First-principles data

When the reaction MoO2Cl2* → MoO2Cl* + Cl* on Mo(110) precovered with 6.2 O per nm² (1.12 nm² cell) is calculated with harmonic transition-state theory on RPBE//rev-vdW-DF2 (remark: the layer rearranges into a higher form than its reference, and a lower one may exist; an adsorbed state may be short-lived; it may split as it lands; no saddle, and the path may rise further; may be too fast, as any rise to the separated fragments isn't counted), the log10 kf(200 °C) in s⁻¹ is 13.0, the log10 kf(300 °C) in s⁻¹ is 13.1 and the log10 kf(400 °C) in s⁻¹ is 13.1. We ran r²SCAN on interstitial hydrogen in amorphous indium gallium oxide (In:Ga = 1:1) (averaged across samples, EF at the CBM, relative to half the H2 energy) (remark: a learned potential made the glass; the activation energy is too high, to judge by measurements) and found that its sum of the lowest formation energy and the long-range migration barrier, charge +1 is 0.17 eV. When RuO4 adsorbed on a full inhibitor layer of methanesulfonic acid (bound by MeSO3H + OH* → CH3SO3* + H2O; 3.4 per nm²), less one molecule per cell, on amorphous SiO2 with 4.1 OH per nm² (1.45 nm² cell) is calculated with ωB97M-V//r2SCAN+rVV10 (remark: not checked against measurements; one patch of a glass that a learned potential made; the slab has a lower form), the molecular E_ads, negative for exothermic adsorption is -0.58 eV. When regular In-O bond near the a-Al2O3/a-In3GaZn2O8 interface (3.3 Å into the amorphous In3GaZn2O8 from interface 2, total charge 0, reaction: among the atoms of In-O + HF, a step that breaks Zn-O and O-H and forms Zn-O, Zn-O and O-H) is calculated with HSE (remark: one path at one site in one model; not checked against measurements), the formation energy of the initial state from the neutral site and gas-phase HF is -0.65 eV and the final-state energy relative to the isolated neutral site and gas-phase HF is -0.94 eV.